According to DD-r2SCANH with spin-orbit coupling, LiCuBeSnS4 (I-4) has an energy by which the lowest direct gap exceeds the band gap with the DD-r2SCANH functional of 0.00 eV.
At the DFT (LDA) level, C7Sc6Ta2 (Fm-3m) (remark: the magnetic order is undecided) shows a largest atom-resolved magnetic moment of 0.03 μB, a magnetisation μ0M of 0.04 T and an absolute value of the spin polarization at EF of 61 %.